Simulation summary

## Hf7Cs2O15 (space group C2/m)
hybrid DFT (HSE06) results
theoretical direct gap Eg^dir: 6.39 eV